When AlH3F adsorbed on the Al/Ru termination of RuAl(110) is calculated with rev-vdW-DF2, the closest Al(ads)–Ru(surf) contact is 2.57 Å, the nearest-neighbour distance from adsorbate Al to surface Al is 2.74 Å, the closest F(ads)–Al(surf) contact is 1.94 Å, the closest H(ads)–Ru(surf) contact is 1.67 Å, the Al–F bond length in the adsorbate is 1.84 Å and the length of the longest Al-H bond within the adsorbed species is 1.95 Å.

When AlH3(N(CH3)3) adsorbed on Ru(0001) precovered with 1.3 hfac per nm² (1.59 nm² cell, hfac: hexafluoroacetylacetonate) is calculated with rev-vdW-DF2 (remark: it may split as it lands), the closest Al(ads)–Ru(surf) contact is 2.44 Å, the closest H(ads)–Ru(surf) contact is 1.70 Å, the Al–N bond length in the adsorbate is 1.98 Å, the length of the longest C-N bond within the adsorbed species is 1.50 Å and the length of the longest Al-H bond within the adsorbed species is 1.89 Å.